{"compound": "cubic MnAuNiIn", "space_group": "F-43m", "method": "DFT-PBEsol", "D(E) averaged from about 0.4 eV below to about 0.4 eV above EF [states/eV per atom]": 0.567, "spin polarization around the Fermi energy [%]": -28.81, "largest atomic spin magnetic moment [μ_B]": 3.693}
{"compound": "monoclinic Hf4AuAgAl6", "space_group": "C2/m", "system": "+2% (001) biaxial strain", "method": "LAK", "remark": "doubtful: the average over energy may be far from the value at the Fermi level itself, and can even change the other way", "D(E) averaged from about 0.4 eV below to about 0.4 eV above EF [states/eV per atom]": 0.582}
{"compound": "Co4NiSi10", "space_group": "R-3m", "system": "-4.5% biaxial strain in the (10-10) plane, other dimensions held", "method": "DFT-PBE", "D(E) averaged from about 0.4 eV below to about 0.4 eV above EF [states/eV per atom]": 0.259, "elastic strain energy [meV per atom]": 75.29, "direction-averaged in-plane stress σip (positive for tension) [GPa]": -23.04}
{"compound": "tetragonal Tl2Ba2CuO6", "method": "SCAN", "remark": "doubtful", "D(E) averaged from about 0.4 eV below to about 0.4 eV above EF [states/eV per atom]": 0.114}
{"compound": "hexagonal Ta5Si3", "space_group": "P63/mcm", "method": "RPBE", "D(E) averaged from about 0.4 eV below to about 0.4 eV above EF [states/eV per atom]": 0.620}
{"compound": "monoclinic Nb2W2S7Se", "space_group": "Pm", "system": "[100] axis strained uniaxially by -1.2%", "method": "GFN1-xTB (tight binding)", "remark": "doubtful: this method may have relaxed the cell to another structure than the given one", "D(E) averaged from about 0.4 eV below to about 0.4 eV above EF [states/eV per atom]": 0.528, "elastic strain energy [meV per atom]": 0.883, "uniaxial tensile stress (negative in compression) [GPa]": -1.687}
{"compound": "ScMn4Al8", "space_group": "I4/mmm", "system": "+1.5% uniaxial strain along [100], other dimensions held", "method": "DFT-r2SCAN", "D(E) averaged from about 0.4 eV below to about 0.4 eV above EF [states/eV per atom]": 0.571}
{"compound": "orthorhombic W3MoGeSi7", "space_group": "Amm2", "method": "revTPSS", "D(E) averaged from about 0.4 eV below to about 0.4 eV above EF [states/eV per atom]": 0.131}
{"compound": "trigonal ZrV5CN5", "space_group": "P3m1", "method": "DFT-PBE", "D(E) averaged from about 0.4 eV below to about 0.4 eV above EF [states/eV per atom]": 0.463}
{"compound": "monoclinic HfZrSi3Ge", "space_group": "Cm", "system": "keeping the HfTiSi3Ge lattice", "method": "DFT-r2SCAN", "D(E) averaged from about 0.4 eV below to about 0.4 eV above EF [states/eV per atom]": 0.242}
{"compound": "cubic Y2C3", "space_group": "I-43d", "system": "+0.75% (001) biaxial strain", "method": "LAK", "D(E) averaged from about 0.4 eV below to about 0.4 eV above EF [states/eV per atom]": 0.317}
{"compound": "trigonal WHf3Se2Te6", "space_group": "P3m1", "method": "vdW-DF2", "D(E) averaged from about 0.4 eV below to about 0.4 eV above EF [states/eV per atom]": 0.362}
{"compound": "orthorhombic ZrHf2TaSi8", "space_group": "C222", "system": "keeping the ZrTi2TaSi8 lattice", "method": "DFT-r2SCAN", "D(E) averaged from about 0.4 eV below to about 0.4 eV above EF [states/eV per atom]": 0.222}
{"compound": "monoclinic Mg5In2", "space_group": "C2/m", "system": "+3% (100) biaxial strain", "method": "DFT-PBE", "D(E) averaged from about 0.4 eV below to about 0.4 eV above EF [states/eV per atom]": 0.366}
{"compound": "tetragonal BaSn2O3", "space_group": "P4/nmm", "method": "rev-vdW-DF2", "D(E) averaged from about 0.4 eV below to about 0.4 eV above EF [states/eV per atom]": 0.198}
{"compound": "monoclinic Al6C5", "space_group": "C2/m", "method": "DFT-PBEsol", "D(E) averaged from about 0.4 eV below to about 0.4 eV above EF [states/eV per atom]": 0.355}
{"compound": "orthorhombic TiHf2NbO8", "space_group": "Pmmm", "system": "-2.4% (100) biaxial strain", "method": "DFT-PBEsol", "remark": "doubtful", "D(E) averaged from about 0.4 eV below to about 0.4 eV above EF [states/eV per atom]": 0.310, "spin polarization around the Fermi energy [%]": 31.16, "elastic strain energy [meV per atom]": 16.91}
{"compound": "orthorhombic TiMoN", "space_group": "Fdd2", "method": "DFT-PBEsol", "D(E) averaged from about 0.4 eV below to about 0.4 eV above EF [states/eV per atom]": 0.718, "energy difference ΔE with respect to the Imma ordered configuration [meV per atom]": -0.892}
{"compound": "Co3CdN", "space_group": "Pm-3m", "system": "spins ferromagnetic", "method": "DFT-PBE", "D(E) averaged from about 0.4 eV below to about 0.4 eV above EF [states/eV per atom]": 0.951, "spin polarization around the Fermi energy [%]": -46.62, "largest atomic spin magnetic moment [μ_B]": 0.983}
{"compound": "trigonal Ta2WSi3C6", "space_group": "P3m1", "method": "r2SCAN+D3(BJ)+SOC", "D(E) averaged from about 0.4 eV below to about 0.4 eV above EF [states/eV per atom]": 0.312}
{"compound": "rhombohedral TiMo2Ni9", "space_group": "R3m", "method": "DFT-PBEsol", "D(E) averaged from about 0.4 eV below to about 0.4 eV above EF [states/eV per atom]": 0.874}
{"compound": "tetragonal LiMg6MnO8", "space_group": "P4/mmm", "method": "DFT-r2SCAN", "D(E) averaged from about 0.4 eV below to about 0.4 eV above EF [states/eV per atom]": 0.032, "spin polarization around the Fermi energy [%]": 99.88, "largest atomic spin magnetic moment [μ_B]": 3.314}
{"compound": "monoclinic HfNbN2", "space_group": "C2", "method": "DFT-PBEsol", "D(E) averaged from about 0.4 eV below to about 0.4 eV above EF [states/eV per atom]": 0.340, "energy difference ΔE with respect to the C2/m ordered configuration [meV per atom]": 19.11}
{"compound": "orthorhombic MoGe2", "method": "PW91", "D(E) averaged from about 0.4 eV below to about 0.4 eV above EF [states/eV per atom]": 0.153}
{"compound": "Mo2S2SeTe", "space_group": "P3m1", "method": "DFT-PBE", "D(E) averaged from about 0.4 eV below to about 0.4 eV above EF [states/eV per atom]": 0.078}
{"compound": "CuIn2Al3O8", "space_group": "Cm", "method": "DFT-PBE", "D(E) averaged from about 0.4 eV below to about 0.4 eV above EF [states/eV per atom]": 0.114, "spin polarization around the Fermi energy [%]": -22.20, "largest atomic spin magnetic moment [μ_B]": 0.090}
{"compound": "Li18Pb5Si3", "space_group": "P3m1", "method": "DFT-r2SCAN", "D(E) averaged from about 0.4 eV below to about 0.4 eV above EF [states/eV per atom]": 0.214}
{"compound": "AgSbOS", "space_group": "P3m1", "method": "PBE+D3(BJ)", "D(E) averaged from about 0.4 eV below to about 0.4 eV above EF [states/eV per atom]": 0.267}
{"compound": "trigonal Pb2Si4CGe5", "space_group": "P3m1", "method": "DFT-r2SCAN", "D(E) averaged from about 0.4 eV below to about 0.4 eV above EF [states/eV per atom]": 0.301}
{"compound": "cubic GaSb2", "space_group": "Pa-3", "method": "DFT (LDA)", "remark": "doubtful", "D(E) averaged from about 0.4 eV below to about 0.4 eV above EF [states/eV per atom]": 0.585}
{"compound": "trigonal GeV7C7Sn", "space_group": "P3m1", "method": "DFT-PBEsol", "D(E) averaged from about 0.4 eV below to about 0.4 eV above EF [states/eV per atom]": 0.725}
{"compound": "orthorhombic HfZr2NbO8", "space_group": "Pmm2", "system": "-1% (001) biaxial strain", "method": "DFT-PBEsol", "remark": "doubtful", "D(E) averaged from about 0.4 eV below to about 0.4 eV above EF [states/eV per atom]": 0.262}